First-principles data

reaction Ru(acac)2(CO)2(g) + 6 Zn(C2H5)2(g) → Ru(s) + 6 Zn(g) + 15 C2H4(g) + 6 CO(g) + 7 H2(g), acac: acetylacetonate
functional: optB88-vdW//rev-vdW-DF2
remark: this method missed its lab check, putting depositions too far uphill
electronic contribution to the reaction energy: 20.82 eV
reaction free energy at 200 °C with each gas at 1 bar: 0.95 eV
reaction free energy at 300 °C with each gas at 1 bar: -2.65 eV
reaction free energy at 400 °C with each gas at 1 bar: -6.24 eV